DFT (PBEsol) gives Ru at the Rh(111)/TaN(0001) coincidence interface with Ta-terminated WC-type TaN (one solute atom per 1.00 nm², matched at 16:13 surface cells, rotated by 13.9°, TaN strained by 1.5% and 1.5%) (remark: not checked against measurements; an idealized interface, with no sites tried inside the TaN) a segregation energy at the most stable site, relative to a substitutional site in bulk Rh (negative = favorable segregation) of 0.06 eV.
r2SCAN meta-GGA gives Mg at the Rh/β-Si3N4 coincidence phase boundary, (111) plane of Rh against (0001) plane of β-Si3N4 (most stable interstitial site, one solute atom per 1.56 nm², matched at 25:3 surface cells, rotated by 30°, Si3N4 strained by 2% and 2%) (remark: not checked against measurements; an idealized interface, with no sites tried inside the Si3N4) a segregation energy relative to a substitutional site in bulk Rh (negative = favorable segregation) of -0.92 eV.
r2SCAN meta-GGA gives Ge at the Σ5 (310)[001] symmetric tilt grain boundary in fcc Rh (substituting for Rh 2.3 Å from the boundary plane, one solute atom per 0.91 nm²) (remark: this method missed its lab check) a segregation energy relative to a substitutional site in bulk Rh (negative = favorable segregation) of -0.15 eV.